Simulation summary

NiSi (Pnma), chlorine interstitial migration, parallel to [010], the direction of highest diffusivity, at equilibrium Cl replaces one Si and pushes it off its site | PBEsol + harmonic transition-state theory on rescaled r2SCAN geometries and vibrations (remark: not checked against measurements; the small cell strains the interstitial, raising its energy; the small cell strains the saddle, raising its energy; one saddle of the network is mostly a move of host atoms, with an assumed prefactor; an unconverged hop may be higher; a lower path may have been missed; most of the impurity would be trapped at vacancies, so a measured diffusivity would be lower; reaching this path from the most stable site may cost more) | log10 of the diffusivity in m²/s (100 °C): -25.6 | log10 of the diffusivity in m²/s (400 °C): -17.3 | log10 of the diffusivity in m²/s (800 °C): -13.5 | activation energy of diffusion (Arrhenius slope at 400 °C): 1.38 eV | log10 of the diffusion prefactor D0 in m²/s (400 °C): -7.0
NbC (Fm-3m), hydrogen interstitial migration, tunneling neglected | RPBE + harmonic transition-state theory on rescaled r2SCAN geometries and vibrations (remark: not checked against measurements; the barrier differs much at the rougher settings that chose the path; most of the impurity would be trapped at vacancies, so a measured diffusivity would be lower) | log10 of the diffusivity in m²/s (100 °C): -11.2 | log10 of the diffusivity in m²/s (400 °C): -9.1 | log10 of the diffusivity in m²/s (800 °C): -7.9 | activation energy of diffusion (Arrhenius slope at 400 °C): 0.39 eV | log10 of the diffusion prefactor D0 in m²/s (400 °C): -6.2
an extra H atom in amorphous Ta36Si14N50, mean over cells, no tunneling | r2SCAN + harmonic transition-state theory (remark: not checked against measurements; a cell of the glass isn't fully settled; for H in metallic glasses such barriers are mostly above the measured ones; a learned potential made the glass; may be off by several orders of magnitude) | log10 of the diffusivity in m²/s (25 °C): -35.7 | log10 of the diffusivity in m²/s (100 °C): -29.8 | log10 of the diffusivity in m²/s (400 °C): -19.3
Zr (P63/mmc), H migration by the interstitial mechanism, no tunneling, in the fastest direction, nearly isotropic | PBEsol + harmonic transition-state theory on rescaled r2SCAN geometries and vibrations (remark: the same calculation in r2SCAN missed its lab check on activation energies) | log10 of the diffusivity in m²/s (100 °C): -12.5 | log10 of the diffusivity in m²/s (400 °C): -9.7 | log10 of the diffusivity in m²/s (800 °C): -8.4 | activation energy of diffusion (Arrhenius slope at 400 °C): 0.47 eV | log10 of the diffusion prefactor D0 in m²/s (400 °C): -6.1